Calculated properties

Calculations on Ni_Pt in trigonal Y3IrPtAgIn3 (P3) (on 1 of 6 sublattice sites) with HSE12s yield a density of states within about 0.4 eV of the Fermi energy of 0.457 states/eV per atom.
With r2SCAN meta-GGA, we obtain for neutral V_Ta in tetragonal TaNbW6 (P4/mmm) (supercell size: 32 atoms) a density of states within about 0.4 eV of the Fermi energy of 0.517 states/eV per atom.
Calculations on Nb3Ru (Pm-3n) with DFT (PBEsol) yield a density of states within about 0.4 eV of the Fermi energy of 0.768 states/eV per atom.
Calculations on trigonal Co2Ni3Cu (P-3m1) with BEEF-vdW yield a density of states within about 0.4 eV of the Fermi energy of 1.206 states/eV per atom, a degree of spin polarisation around EF of -68.07 % and a highest spin moment of any atom of 1.714 μ_B.
With r2SCAN meta-GGA, we obtain for Au_Ni in hexagonal CoNiCu2 (P-6m2) (on 1 of 9 sublattice sites) a density of states within about 0.4 eV of the Fermi energy of 0.693 states/eV per atom, a degree of spin polarisation around EF of -42.28 %, a total spin magnetic moment of the cell of 18.87 μ_B and a highest spin moment of any atom of 1.981 μ_B.
Calculations on orthorhombic Mg2Hf2ZnCd3 (Fmmm) with DFT (PBEsol) yield a density of states within about 0.4 eV of the Fermi energy of 0.434 states/eV per atom and a mixing enthalpy with respect to P4/mmm MgHfZn2 and P4/mmm MgHfCd2 of 21.47 meV/atom.
Calculations on Zn_Pd in cubic Pd2P (Fm-3m) (on 1 of 16 sublattice sites) with DFT (PBEsol) yield a density of states within about 0.4 eV of the Fermi energy of 0.587 states/eV per atom.
Calculations on Zn_Mn (site 2 of 3) in monoclinic Mn4CrO8 (C2/m) (on 1 of 8 sublattice sites) with r2SCAN+rVV10 (remark: not the ground state) yield a density of states within about 0.4 eV of the Fermi energy of 0.138 states/eV per atom, a degree of spin polarisation around EF of 13.76 %, a total spin magnetic moment of the cell of 31 μ_B and a highest spin moment of any atom of 4.161 μ_B.
Calculations on tetragonal Ca2RuPt3Si4 (P-4m2) with r2SCAN meta-GGA yield a density of states within about 0.4 eV of the Fermi energy of 0.356 states/eV per atom.
Calculations on neutral V_C (next to 2 Hf and 4 Nb) in tetragonal Hf4NbC2N3 (I4mm) (supercell size: 50 atoms) with DFT (PBEsol) yield a density of states within about 0.4 eV of the Fermi energy of 0.296 states/eV per atom.
With r2SCAN meta-GGA, we obtain for Li_Cu in gamma-TiCu (25% Li doping) a density of states within about 0.4 eV of the Fermi energy of 0.593 states/eV per atom.
Calculations on In substituting for Mg in MgLa2CBi (P4/mmm) (1 in 6) with r2SCAN meta-GGA yield a density of states within about 0.4 eV of the Fermi energy of 0.410 states/eV per atom.
With r2SCAN+rVV10, we obtain for orthorhombic Mn3Re3Cd2Ge4 (Cmmm) a density of states within about 0.4 eV of the Fermi energy of 0.526 states/eV per atom, a degree of spin polarisation around EF of -38.94 % and a highest spin moment of any atom of 3.576 μ_B.
With HSE06 hybrid DFT, we obtain for Ir_Rh in tetragonal RhAl3 (P4_2/mnm) (on 1 of 8 sublattice sites) a density of states within about 0.4 eV of the Fermi energy of 0.155 states/eV per atom.
Calculations on Ru_Nb in tetragonal Nb4O5 (P4_2/nmc) (on 1 of 16 sublattice sites) with DFT-LDA yield a density of states within about 0.4 eV of the Fermi energy of 0.320 states/eV per atom.
With DFT-LDA, we obtain for orthorhombic SnSi2Ge3C2 (Pmm2) a density of states within about 0.4 eV of the Fermi energy of 0.288 states/eV per atom.